Computed values

compound, space group, functional, bulk modulus [GPa]
Li2RhGe, F-43m, r2SCAN, 100
gamma-Ba₄Ta₂O₉, "P6₃/m, #176", r2SCAN, 83